## CoFe [Cmme, no. 67], (010) facet, 7.9 Å film
PBEsol results
magnetic moment: 2.21 μB/atom

## YHSe₂, neutral Y-site vacancy in a sheet, 32-atom cell
TASK results
remark: doubtful
electron affinity χ: 5.09 eV

## Cu4Ge [P4/nbm]
PET-OMAD-S (machine-learned potential) results
remark: doubtful: it relaxed to a cell whose proportions differ from the given one's by over 8%
elastic modulus C44: 1.13 GPa
Poisson's ratio (Voigt–Reuss–Hill average): 0.446

## Mg₂Pd₃Zn [P4/mmm, no. 123]
r2SCAN-L results
near-Fermi-level density of states (DOS, window half-width ≈ 0.2 eV): 0.294 states/eV per atom

## Nb₃TaC₃ [Cmcm, no. 63]
HSE06 results
theoretical electronic band gap: 0.00 eV

## MnCo₄Ru [Amm2, no. 38]
r2SCAN results
near-Fermi-level density of states (DOS, window half-width ≈ 0.4 eV): 1.263 states/eV per atom
spin polarization P close to the Fermi level: -11.17 %
maximum atom-resolved spin moment: 3.088 Bohr magnetons

## Ba₂Pt₅Ga₄ [Fmmm, no. 69]
SOGGA results
near-Fermi-level density of states (DOS, window half-width ≈ 0.4 eV): 0.395 states/eV per atom

## Cu₂AsO₄ [I4₁/amd, no. 141], Si-for-As substitution, 1 in 4
r2SCAN+D3(BJ) results
near-Fermi-level density of states (DOS, window half-width ≈ 0.4 eV): 0.276 states/eV per atom
spin polarization P close to the Fermi level: -99.75 %
total magnetic moment per cell: 5 Bohr magnetons
maximum atom-resolved spin moment: 0.479 Bohr magnetons

## Pt₂S₂SeTe [P2/m, no. 10], neutral Pt-site vacancy (next to 4 S and 2 Se), 24-atom cell, from the pure elements
r2SCAN-L results
remark: doubtful: it includes the strain energy of another functional's geometry
formation energy E_f: 2.78 eV

## NbTe4 [C2/c], Pd substituting for Nb, 1 in 6
r2SCAN results
theoretical energy separation between the highest filled and lowest empty states: 0.000 eV

## ZnWO4 [P2/c], H substituting for O (3-fold site), 1 in 16
HISS results
theoretical largest energy gap near the Fermi level: 2.851 eV
theoretical energy separation between the highest filled and lowest empty states: 2.265 eV
total magnetic moment per cell: 1 Bohr magnetons
maximum atom-resolved spin moment: 0.431 Bohr magnetons

## Zr₃InN₂ [P6₃/mmc, no. 194], P-for-N substitution, 1 in 12
HSE06 results
substitution energy E_sub: 1.94 eV

## Nb₃Ge₂ [P4/mbm, no. 127]
PBEsol results
near-Fermi-level density of states (DOS, window half-width ≈ 0.4 eV): 0.576 states/eV per atom

## zinc sulphate [Pnma, no. 62], As-for-O substitution (site 2 of 3), 3.12% As
r2SCAN results
a-axis lattice constant: 8.786 Å
b: 6.882 Å
c lattice constant: 4.789 Å
mean nearest-neighbor distance dNN of the dopant site: 2.214 Å
ΔV_atom/V_atom: 6.035 %

## ferroelectric lithium niobate [R3c, no. 161], Ca-for-Li substitution, 1 in 8
HSE06 results
substitution energy E_sub: -0.27 eV

## Mo₃Ge₂Si₄ [I4/mmm, no. 139]
r2SCAN+D3(BJ)-ATM results
E_form: -0.37 eV atom⁻¹

## A15 Mo₃Sn, Hf-for-Mo substitution, 1 in 24
r2SCAN+SOC results
substitution energy E_sub: -0.74 eV

## Sr₂AuGe₃ [Fmmm, no. 69], Ga-for-Ge substitution (site 2 of 2), 1 in 12
r2SCAN results
near-Fermi-level density of states (DOS, window half-width ≈ 0.4 eV): 0.264 states/eV per atom

## RbMgSbBr6 [P312], (11-20) surface, 14.1 Å film
SOGGA results
electron affinity χ: 3.74 eV

## Cd4Hg3S6Se [Cm], Ga substituting for Cd (site 4 of 4), 12.5% Ga
r2SCAN results
a-axis lattice constant: 18.28 Å
b: 4.193 Å
c lattice constant: 10.28 Å
mean distance between the dopant and its 4 nearest neighbours: 2.326 Å
ΔV_atom/V_atom: -0.429 %

## Fe₄Pd₃Ni [C2/m, no. 12], (010) facet, 4.1 Å film
HSE06 results
theoretical electronic band gap: 0.00 eV

## Bi₅SbS₂Te₇ [Cm, no. 8]
HSE06+D3(BJ) results
remark: doubtful: it includes the strain energy of another functional's geometry
E_form: -0.24 eV atom⁻¹

## BaSrSn₄O₆ [Amm2, no. 38]
MACE-MPA-0 (machine-learned potential) results
Debye temperature from elastic constants: 237.3 K

## Zr₃S₅Se [P1, no. 1], Br-for-Se substitution, 1 in 4
r2SCAN+rVV10 results
remark: doubtful
substitution energy E_sub: -0.49 eV